Computed values

- MgBeSe2 (space group P3m1, #156), (11-20) slab, 11.6 Å slab: PBEsol+D3(BJ) (remark: doubtful: it includes the strain energy of another functional's geometry) surface energy σ 0.65 J m⁻²